PBE run on CeMg2Si2-type BaPd2As2, neutral missing Pd atom (v(Pd)), 30-atom supercell, referenced to the pure elements finished: formation enthalpy = 0.78 eV
PET-MAD-S 1.6 (machine-learned potential) run on TiW2HfSi4 (Pmm2), neutral antisite Ti on the W sublattice (Ti(W)) (site 1 of 2), 32-atom supercell, referenced to the pure elements (remark: doubtful: it relaxed to a cell whose proportions differ from the given one's by over 8%) finished: formation enthalpy = -0.39 eV
LDA run on 2H-SiC, neutral Li in an interstitial position (Li(i)), 36-atom cell, Si-rich growth conditions (remark: doubtful: it includes the strain energy of another functional's geometry) finished: formation enthalpy = 2.58 eV
vdW-DF-cx run on ScSi2TaO8 (I-4m2), neutral missing O atom (v(O)) (site 2 of 2), 36-atom supercell, referenced to the pure elements (remark: doubtful: it includes the strain energy of another functional's geometry) finished: formation enthalpy = 5.49 eV
LAK run on TiWSi4 (F222), neutral missing W atom (v(W)), 36-atom supercell, referenced to the pure elements (remark: doubtful: it includes the strain energy of another functional's geometry) finished: formation enthalpy = 2.90 eV
MACE-MPA-0 (machine-learned potential) run on ZrTi5N6 (C2/m), neutral missing N atom (v(N)) (next to 6 Ti), 24-atom supercell, referenced to the pure elements finished: formation enthalpy = 2.62 eV
PBE run on BaTa3O6 (Cm), neutral Ta vacancy, 30-atom cell, from the pure elements (remark: doubtful: it includes the strain energy of another functional's geometry) finished: formation enthalpy = -0.29 eV
PET-OMat-S (machine-learned potential) run on beta-Si3N4 (P63/m), neutral N vacancy (site 1 of 2), 28-atom cell, Si-rich finished: formation enthalpy = 2.69 eV
PBE run on In2GaAl3N6 (P3m1), neutral antisite Ga on the In sublattice (Ga(In)) (site 1 of 2), 36-atom supercell, referenced to the pure elements finished: formation enthalpy = -1.60 eV
PBEsol run on Ga2CS (Cm), neutral Ga interstitial (Ga(i)), +3.6% biaxial epitaxial strain on (10-10) (ordered-phase indexing), 32-atom simulation cell, elemental phases as reference finished: formation enthalpy = 2.68 eV
PBE run on Sn2GeSiO8 (Cmmm), neutral Sn vacancy, 24-atom cell, from the pure elements (remark: doubtful) finished: formation enthalpy = 9.17 eV
PBEsol run on α-Fe, neutral H in an interstitial position (H(i)), 32-atom supercell, referenced to the pure elements finished: formation enthalpy = 0.17 eV